{"compound": "amorphous InGaZnO4 with an amorphous SiO2 overlayer (model #2)", "system": "Cu on Ga's site with added H (charge 0; spin moment 1 μB; 3.6 Å into the amorphous InGaZnO4 from the interface; nearest its centre are O at 1.1 Å, O at 1.8 Å and Ga at 2.0 Å) in a stack", "method": "PBEsol on HSE06 geometries", "remark": "atoms' shifts narrowly missed their lab check; one small model of the interface; a lower structure may be missing", "defect-induced O 1s BE shift in the initial-state approximation (one atom, 3.9 Å from the defect center) [eV]": 0.04, "defect-induced Ga 2p BE shift in the initial-state approximation (one atom, 3.9 Å from the defect center) [eV]": 0.19, "defect-induced O 1s BE shift in the initial-state approximation (one atom, 4.2 Å from the defect center) [eV]": 0.15, "defect-induced In 3d BE shift in the initial-state approximation (one atom, 4.8 Å from the defect center) [eV]": -0.07, "defect-induced In 3d BE shift in the initial-state approximation (one atom, 5.2 Å from the defect center) [eV]": 0.00}
{"compound": "β-phase Ga2O3(-201) with an amorphous Al2O3 overlayer", "system": "interstitial H (charge +1; 0.5 Å into the amorphous Al2O3 from the interface; nearest its centre are H at 0.0 Å, O at 1.0 Å and O at 2.3 Å) in a stack", "method": "PBEsol on HSE06 geometries", "remark": "atoms' shifts narrowly missed their lab check; one small model of the interface; the glass has partly ordered", "defect-induced O 1s BE shift in the initial-state approximation (one atom, 3.2 Å from the defect center) [eV]": 0.26, "defect-induced O 1s BE shift in the initial-state approximation (one atom, 3.3 Å from the defect center) [eV]": 0.35, "defect-induced Ga 2p BE shift in the initial-state approximation (one atom, 3.3 Å from the defect center) [eV]": 0.35, "defect-induced O 1s BE shift in the initial-state approximation (one atom, 3.4 Å from the defect center) [eV]": 0.50}
{"compound": "amorphous HfO2 on amorphous In2O3", "system": "In vacancy with added 3 H (charge +2; 3.5 Å into the amorphous In2O3 from the interface; nearest its centre are H at 1.0 Å, O at 1.5 Å and H at 1.6 Å) in a stack", "method": "PBEsol on HSE06 geometries", "remark": "atoms' shifts narrowly missed their lab check; one small model of the interface; includes a wider rearrangement of the stack", "defect-induced O 1s BE shift in the initial-state approximation (one atom, 1.5 Å from the defect center) [eV]": 0.13, "initial-state ΔBE(O 1s) due to the defect (single atom, lower ΔBE of 2 site types 2.0 Å from defect center) [eV]": 0.87, "defect-induced chemical shift of the oxygen 1s binding energy (initial state, one atom, higher-valued of 2 environments at 2.0 Å from the defect centre) [eV]": 1.06, "defect-induced O 1s BE shift in the initial-state approximation (one atom, 3.0 Å from the defect center) [eV]": 0.06, "defect-induced O 1s BE shift in the initial-state approximation (one atom, 3.1 Å from the defect center) [eV]": -0.38, "initial-state ΔBE(In 3d) due to the defect (single atom, lower ΔBE of 2 site types 3.2 Å from defect center) [eV]": 0.03}
{"compound": "all-amorphous Al2O3-on-In3GaZn2O8 stack", "system": "O vacancy with added N (charge -1; 6.8 Å into the amorphous In3GaZn2O8 from the interface; nearest its centre are N at 0.0 Å, In at 2.1 Å and In at 2.1 Å) in a stack", "method": "PBEsol on HSE06 geometries", "remark": "atoms' shifts narrowly missed their lab check; one small model of the interface; includes a wider rearrangement of the stack", "defect-induced O 1s BE shift in the initial-state approximation (one atom, 3.4 Å from the defect center) [eV]": -0.13, "defect-induced Zn 2p BE shift in the initial-state approximation (one atom, 3.5 Å from the defect center) [eV]": -0.38, "defect-induced Zn 2p BE shift in the initial-state approximation (one atom, 3.6 Å from the defect center) [eV]": 0.00}